Formula; Symmetry; Case; Functional; Remark; Result
Pd(001)/P4mm-PbZr0.5Ti0.5O3(001)/Pd(001) junction in short circuit; -; 16 cation planes thick, ending in (Zr,Ti)O2 below and PbO above, ordered alloy, fcc Pd strained to fit the film, single domain, polarized away from the top interface; TASK on r2SCAN+rVV10 geometries; "the same calculation in HSE06 missed its lab check; an interface reacted"; "n-type Schottky barrier with polarisation pointing away from the interface 2.03 eV; electron barrier Φ_e at the interface with positive bound polarization charge 0.70 eV; hole Schottky barrier height with polarization pointing away from the interface 1.38 eV; Schottky barrier for holes Φ_Bp (P toward the contact) 2.72 eV"
α-cristobalite SiO2(101) with 4.9 single silanols per nm²; -; "band of the antisymmetric deformation of CH3 bonded to N (the lower in wavenumber of 2 such; one mode per cell) at the reacting site before the step O-Hf(NEtMe)(OH)2* + H2O → O-Hf(OH)3* + HNEtMe (earlier: Hf(NEtMe)4 binds at O-H and loses NEtMe as HNEtMe, then H2O replaces the grafted group's NEtMe with OH, releasing HNEtMe (twice)), 1.6 nm² cell"; r2SCAN+rVV10; such values missed their lab check in r2SCAN+rVV10; "harmonic frequency 1460 cm-1; harmonic frequency with H replaced by D 1049 cm-1"
ζ-Nb2O5; -; B incorporated on the O sublattice, on the 8f site with 2 Nb neighbours at a mean 1.94 Å, with the pure elements as reservoirs; r2SCAN with HSE06 band edges; "a lower state may be missing; an unsure finite-size correction; not checked against measurements"; "midgap formation energy -2.46 eV; energetically most favorable charge state, Fermi level halfway between VBM and CBM 5 e"
Mg at the (20-21)[1-210] symmetric tilt grain boundary in hcp Ru; -; one solute atom per 0.72 nm²; RPBE; only its sign in r2SCAN was checked against measurements; Rice-Wang ΔW_sep per solute, most favorable free-surface site on either side of the fracture (< 0 embrittling) -0.83 eV
β-Ga2O3; #12; vanadium incorporated on the Ga sublattice, charge +1, spin 1/2, on the Ga site with 6 O at a mean 2.00 Å, about Cs symmetry, nucleus: O with 1 V at 1.87 Å and 2 Ga at 1.89 Å, 1.87 Å from the atom with the most spin; DD-PBE0 on HSE06 geometries; -; "¹⁷O isotropic hyperfine coupling constant 6.14 MHz; anisotropic ¹⁷O hyperfine coupling constant b (A∥ = a + 2b) 1.62 MHz; ¹⁷O C_Q 4.84 MHz; N↑ − N↓ in the atom's Voronoi cell -0.022 electrons"
a-SiO2-coated a-InGaZnO4 (model structure 2); -; "O atom (bonded to 3 Si at 1.77 to 1.78 Å; 2.0 Å from the defect's centre; 5.9 Å into the amorphous SiO2 from the interface) at an O vacancy (charge +2; 5.7 Å into the amorphous SiO2 from the interface) in a stack"; PBEsol ΔSCF on HSE06 geometries; "atoms' shifts narrowly missed their lab check; one small model of the interface; atoms move off their sites; includes this model's interface dipole"; "O 1s binding energy shift relative to the average inside the defect-free amorphous InGaZnO4 4.74 eV; initial-state contribution to the O 1s core-level shift relative to the mean line position inside defect-free amorphous InGaZnO4 3.25 eV; final-state shift ΔE_FS(O 1s) vs. the mean line inside a-InGaZnO4 without the defect 1.49 eV"
hexagonal La2O3; #164; defect pair of H at an interstitial site and Y incorporated on the La sublattice, charge -1; DFT (r2SCAN); such values missed their lab check, which had only other elements; "initial-state chemical shift of the lanthanum 3d binding energy for one atom 2.2 Å from the centre of the defect, referenced to the perfect lattice -0.01 eV; initial-state chemical shift of the lanthanum 3d binding energy for one atom 2.3 Å from the centre of the defect, referenced to the perfect lattice 0.02 eV; initial-state chemical shift of the lanthanum 3d binding energy for one atom 2.4 Å from the centre of the defect, referenced to the perfect lattice -0.02 eV; initial-state E_B(defective) − E_B(pristine) for La 3d, averaged over 2 atoms 4.6 Å from the defect center -0.20 eV; initial-state E_B(defective) − E_B(pristine) for La 3d, averaged over 2 atoms 5.4 Å from the defect center -0.20 eV; initial-state chemical shift of the lanthanum 3d binding energy for one atom 6.1 Å from the centre of the defect, referenced to the perfect lattice -0.24 eV"
quartz-type GeO2; -; defect pair of Si incorporated on the Ge sublattice and Al incorporated on the Ge sublattice, charge 0, spin 1/2, about C1 symmetry, nucleus: Ge with 4 O at 1.72 to 1.75 Å, 3.96 Å from the atom with the most spin; hybrid DFT (HSE06); "HSE06, which gave the structure, may spread the hole too far; the isotropic part lacks core polarization"; "⁷³Ge A-tensor principal component with the smallest absolute value 3.44 MHz; intermediate-magnitude principal value of the ⁷³Ge hyperfine tensor 3.74 MHz; largest-magnitude principal value of the ⁷³Ge hyperfine tensor 3.83 MHz"
amorphous As2Se3; -; reaction Se-Se + HF → Se-F + H-Se of one molecule with one Se-Se bond, at one 2.33 Å bond picked as typical, with the attacked Se bonded to 1 Se and 1 As, and the leaving Se to 1 Se and 1 As at an angle of 103° to the bond; r2SCAN+rVV10; "a learned potential made the glass; the highest of 2 saddles"; computed gamma-point energy gap of the simulation cell at the TS geometry 1.03 eV
Zn solute at the Ir Σ5(310)[001] STGB (fcc); -; 1.07 solute atoms per nm²; DFT-PBEsol; the same calculation in r2SCAN missed its lab check; segregation energy at the most stable site, relative to the most stable site in bulk Ir (negative = bound) -0.36 eV
formation of Al(CH3)Cl* and CH3* from Al(CH3)2Cl* on the Al/Ni-terminated (110) facet of NiAl already carrying 22.4 Ni adatoms per nm²; -; 0.94 nm² cell; optB88-vdW//rev-vdW-DF2; "the same calculation in rev-vdW-DF2 missed its lab check on clean surfaces' barriers; the surface itself rearranges"; "E_TS relative to the gas-phase reactant -2.22 eV; E_TS(covered) − E_TS(clean), both relative to the gas phase -1.30 eV"
clean α-Al2O3(1-102) surface; -; ordered monolayer of the amine C10H6F17N (R-NH2 → RNH2*, R = 1H,1H,2H,2H-perfluorodecyl), 2.74 molecules per nm², 2 per cell; rev-vdW-DF2; "this kind of calculation missed its lab check; such changes were mostly too negative"; work function shift relative to the uncoated surface, from the vacuum potential step in the absence of band bending -1.41 eV